amorphous Co58B28Si14 was studied in DFT-r2SCAN (remark: a learned potential made the glass), where its ρ equals 7.375 g/cc, its mean coordination number equals 11.5, its average bond length equals 2.340 Å and its formation energy per atom (E_form) equals -0.106 eV atom⁻¹. (HfO2)0.974(Nb2O5)0.026 glass was studied in DFT-r2SCAN (remark: a learned potential made the glass), where its static k value equals 19.1. Ag13As39Se48 glass (at.%) was studied in r²SCAN+rVV10 (remark: a learned potential made the glass), where its ρ equals 5.231 g/cc, its modulus of elasticity equals 25.1 GPa, its mean coordination number equals 3.09, its average bond length equals 2.541 Å and its formation energy per atom (E_form) equals -0.0215 eV atom⁻¹. Within DFT-r2SCAN, amorphous Sb27As17Ge12Se44 (remark: a learned potential made the glass) is found to have a static k value of 17.4. Within DFT-r2SCAN, In2O3–Ga2O3–ZnO glass (65.5 mol% In2O3, 16.4 mol% Ga2O3, 18.2 mol% ZnO) (remark: a learned potential made the glass) is found to have a static k value of 15.5. Within r²SCAN with HSE06's shift, amorphous Si41B24Al18La17 oxynitride with 17% N (remark: a learned potential made the glass) is found to have a refractive index n at λ = 633 nm of 1.704. Ge33Te16Se51 glass (at.%) was studied in DFT-r2SCAN (remark: a learned potential made the glass), where its static k value equals 11.5. Within r²SCAN with HSE06's shift, (Al2O3)0.6(MgO)0.4 glass (remark: a learned potential made the glass) is found to have a calculated band gap energy by the Tauc method of 5.24 eV and a refractive index n at λ = 633 nm of 1.657.